Simulation summary

Q: What does vdW-DF-C09 give for KCNS (Pbcm, #57)?
A: The calculated lowest direct bandgap is 4.056 eV.

Task: estimate the GW (G0W0@r2SCAN) result for the neutral Pt self-interstitial (Pt_i) in Cs2PtH4 (P42/mnm, #136) (28-atom simulation cell).
Answer: calculated largest gap near EF 3.680 eV and calculated energy gap between occupied and unoccupied states 3.680 eV

Task: estimate the r2SCAN result for PtNi2Si4 (11-20) (R-3m, #166) (slab thickness = 3.7 Å).
Answer: average nearest-neighbor distance 2.265 angstrom, vertical distance between the film's topmost and bottommost nuclei 2.064 angstrom and closest atom–atom distance 2.245 angstrom

Task: estimate the PBEsol result for Pb incorporated on the Co sublattice (Pb_Co) in CsCl-type CoSi (on 1 of 16 sublattice sites).
Answer: density of electronic states g(E) within roughly 0.4 eV on either side of the Fermi level 0.422 states/eV per atom, total magnetization of the cell 0.000 μ_B and largest local spin magnetic moment μ_spin 0.000 μ_B